{"formula": "InGaAs2", "case": "recoiling Ga atom, CuAu-ordered zinc blende structure, bonded to 4 As, 144-atom cell at 0 K, kicked along [-0.75 1 0.93], 65° from pointing at a bonded neighbour, on a line that passes 2.0 Å from the In atom 3.6 Å ahead, one trajectory after a recoil of 8.29 eV", "xc": "r2SCAN molecular dynamics", "closest Ga-In approach in the cell [Å]": 2.52, "closest In-In approach in the cell [Å]": 3.53}